[ωB97M-V without VV10//ωB97X-D3(BJ)] gaseous LiMe, name: methyllithium: magnitude of the dipole moment = 5.65 D
[DFT (r2SCAN)] a-InGaZnO4 at a low density of 5.53 g/cm³, In atom (bonded to 5 O; 3.97 Å from the defect) at an O vacancy (charge +2; the missing O was bonded to 2 In and 1 Ga; nearest metals In at 2.1 Å, In at 2.5 Å, Ga at 2.6 Å, Ga at 3.2 Å and Zn at 3.6 Å) (remark: such values missed their lab check, which had only other elements; a learned potential made the glass; includes a lasting rearrangement of the glass; the sign means little, as η is near 1): C_Q(¹¹⁵In) = 246 MHz, electric field gradient asymmetry parameter = 0.99
[CCSD(T)//PBE0-D3(BJ)] gas-phase reaction SnCl4 + H2S → SnCl3(SH) + HCl (remark: not checked against measurements; the barrier from the reactants' complex may be much higher): enthalpy of activation at 298 K (one step, relative to separated reactants) = 81.6 kJ mol⁻¹
[r²SCAN-D4/SMD//B3LYP-D4] cleavage of the Ge-O bond in the Ge model cluster GeH(GeH3)2-OH by aqueous HF, 3 added explicit waters, c(etchant) = 1 mol/L, along the associative path (remark: this method missed its lab check; no saddle was found, so a constrained structure stands in for it; in ωB97M-V/SMD it lies below a neighboring minimum, so is no barrier from that side): ΔG‡(TS2) with respect to the separated reactants for Ge–O bond scission at 25 °C = 16.5 kJ mol⁻¹
[r²SCAN-D4//ωB97X-D3(BJ)] reaction TiF2(g) + e⁻ → TiF⁺(g) + F⁻(g) + e⁻ (remark: not checked against measurements): thermochemical reaction threshold ΔE(0 K) = 10.29 eV
[ωB97X-D3(BJ)] gaseous BBr3⁻, doublet, anion of: boron tribromide: center–ligand internuclear distance R(B–Br) = 2.004 angstrom, Br-B-Br bond angle = 112 degrees
[PBEsol ΔSCF on r²SCAN+rVV10 geometries] hydroxylated (-111) face of monoclinic-phase HfO2 bearing 2.3 terminal and 2.3 bridging OH groups per square nanometer, surface O atom (bonded to Hf, and to Hf of the adsorbate; accepting an H bond from O; level with the adsorbate-free surface's top heavy atom) beside the adsorbed product of the step O-Hf(C5H5)(NMe2)2* + O3 → O-Hf(C5H5)(NMe2)(NMeCH2-OOOH)* (earlier: HfCp(NMe2)3 binds at O-H and loses NMe2 as HNMe2), adsorption density 0.76 nm⁻² (remark: its lab check passed, but had no case like this; the product may have lower forms): BE(O 1s) relative to E_vac of the surface prior to adsorption (single-line experimental calibration) = 534.89 eV, O 1s relative binding energy (substrate line set to zero) = -0.46 eV
[DFT (r2SCAN)] Sn at the Σ9 (114)[1-10] symmetric tilt grain boundary in bcc Mo, 1.19 at/nm² of solute (remark: this method missed its lab check): E_seg at the most stable site (reference: most stable site in bulk Mo, negative = bound) = -1.23 eV
[rev-vdW-DF2] dissociation step *Al(CH2CHCH2)(CH3) → *Al(CH2CHCH2) + *CH3 on the (110) facet of IrAl terminated by both Al and Ir (remark: this method missed its lab check; the saddle has no imaginary mode on a rigid slab): forward activation barrier from the adsorbed reactant = 0.93 eV
[hybrid DFT (HSE06)] baddeleyite (zirconium dioxide), oxygen–zirconium divacancy (Vac_O–Vac_Zr), charge -3, spin 1/2, on the O site with 3 Zr at a mean 2.09 Å, about C1 symmetry, nucleus: Zr with 6 O at 2.05 to 2.27 Å, 3.43 Å from the atom with the most spin (remark: hardly checked against measurements for such a metal; the orbital term is left out, and may be large; the isotropic part lacks core polarization): ⁹¹Zr dipolar hyperfine term T (A∥ = a_iso + 2T) = -12.3 MHz
[optB88-vdW//r²SCAN+rVV10] OH-terminated amorphous SiO2 (4.1 OH nm⁻²), reaction O-H* + Ru(tmm)(CO)3 → O-Ru(CO)3(tmm·H)* (Ru(tmm)(CO)3 = tricarbonyl(trimethylenemethane)ruthenium) at a full inhibitor layer of (tert-butyl)(dimethylamino)dimethylsilane (bound by SiMe2(tBu)(NMe2) + H* → SiC6H15* + C2H7N; 2.1 per nm²), A = 1.45 nm² per cell (remark: not checked against measurements; one patch of a glass that a learned potential made; the slab has a lower form): reaction energy with the products still adsorbed, referenced to the separated reactants = 0.05 eV
[r²SCAN with semicore states] non-crystalline In–Ga–Zn oxide with [In]:[Ga]:[Zn] = 1:4:1, In atom (bonded to 6 O at 2.10 to 2.31 Å), defect-free quenched configuration #2 (remark: such values missed their lab check, which had only other elements; a learned potential made the glass; the sign means little, as η is near 1): C_Q(¹¹⁵In) = 208 MHz